Calculated properties

a 3-atom Cu cluster on α-cristobalite SiO2(101) with 4.9 NH2 per nm², lowest heaped or upright form by r2SCAN+rVV10 (remark: may include a change of the surface itself; the surface is metastable, as it has a lower form) => shortest Cu-Cu internuclear distance in the cluster 2.29 Å, nearest-neighbour distance to surface N 2.00 Å, cluster net charge from Bader analysis -0.09 e, net spin magnetization of the cluster by Hirshfeld partitioning 0.7 Bohr magnetons, adhesion energy relative to the free cluster frozen in its supported geometry (positive = bound) 2.49 eV